Computed values

Within optB86b-vdW on r²SCAN geometries, Ti diffusion by exchange with a vacancy in cubic RuAl (Pm$\bar{3}$m, cubic) (on Al's site, paired with a vacancy of Al) (remark: the same calculation in r2SCAN missed its lab check; the vacancy wasn't relaxed in its final electronic state) is found to have an E$_a$ for diffusion at constant c$_v$ of 3.27 eV.